Simulation summary

Ca6NiAs2 (#189), neutral arsenic vacancy (VAs), 27-atom cell; optB88-vdW; mean density of states in a window of roughly ±0.4 eV centred on EF: 0.541 states/eV per atom
Ba4Ca5 (I4/mmm); HSE12; mean density of states in a window of roughly ±0.4 eV centred on EF: 1.093 states/eV per atom
Heusler MnRu2Ga, indium on the gallium site (InGa), 1 in 8; GGA-PBEsol (remark: not the ground state); mean density of states in a window of roughly ±0.4 eV centred on EF: 0.479 states/eV per atom; spin polarization near EF: 55.52 %; net spin magnetization integrated over the cell: 17.25 μ_B; largest local magnetic moment (spin contribution): 2.559 μ_B
CaLaIr (#62), hafnium on the calcium site (HfCa), 1 in 8; HSE; mean density of states in a window of roughly ±0.4 eV centred on EF: 0.513 states/eV per atom
FeNi2Pt4 (#71); MS-PBEl; mean density of states in a window of roughly ±0.4 eV centred on EF: 0.879 states/eV per atom; spin polarization near EF: -39.87 %; largest local magnetic moment (spin contribution): 3.205 μ_B
La3Pt2CuIn3 (#157), gadolinium on the lanthanum site (GdLa), 1 in 9; HISS; mean density of states in a window of roughly ±0.4 eV centred on EF: 0.408 states/eV per atom; spin polarization near EF: -1.13 %; net spin magnetization integrated over the cell: 7.166 μ_B; largest local magnetic moment (spin contribution): 7.126 μ_B
ScCoCuSn (#216), iron on the copper site (FeCu), 1 in 8; DFT-LDA; mean density of states in a window of roughly ±0.4 eV centred on EF: 0.703 states/eV per atom
Mg3Y2 (#123), neutral magnesium vacancy (VMg) (site 3 of 4), 40-atom cell; r2SCAN+SOC; mean density of states in a window of roughly ±0.4 eV centred on EF: 0.823 states/eV per atom
AuCu (#51), palladium on the gold site (PdAu), 1 in 16; HSE; mean density of states in a window of roughly ±0.4 eV centred on EF: 0.215 states/eV per atom
Ni10As2TeSe3 (Amm2); r2SCAN+D3(BJ); mean density of states in a window of roughly ±0.4 eV centred on EF: 0.700 states/eV per atom; mixing enthalpy with respect to I4/mmm Ni5AsTe2 and I4/mmm Ni5AsSe2: 0.187 meV per atom
HfZrMoRh (#216); r²SCAN; mean density of states in a window of roughly ±0.4 eV centred on EF: 0.798 states/eV per atom
Mg2Au4Sn (#12), silver on the gold site (AgAu) (next to 8 Au and 6 Mg), 1 in 24; vdW-DF2 (remark: doubtful); mean density of states in a window of roughly ±0.4 eV centred on EF: 0.303 states/eV per atom
Sc2Nb3Ge3 (#38), antimony on the germanium site (SbGe) (site 2 of 4), 1 in 12; rev-vdW-DF2; mean density of states in a window of roughly ±0.4 eV centred on EF: 0.554 states/eV per atom
scandium monotelluride (#194), bromine on the tellurium site (BrTe) (site 2 of 2), 1 in 16; MS0; mean density of states in a window of roughly ±0.4 eV centred on EF: 0.642 states/eV per atom
Ti4Co16Cu3Ni (P-43m); r²SCAN (remark: doubtful); mean density of states in a window of roughly ±0.4 eV centred on EF: 0.935 states/eV per atom; spin polarization near EF: -54.95 %; largest local magnetic moment (spin contribution): 1.792 μ_B; mixing enthalpy with respect to F-43m TiCo4Cu and F-43m TiCo4Ni: -0.284 meV per atom
Al2B3As3Sb2 (C2), Sn substituting for Al (site 2 of 2), 1 in 10; HSE; mean density of states in a window of roughly ±0.4 eV centred on EF: 0.176 states/eV per atom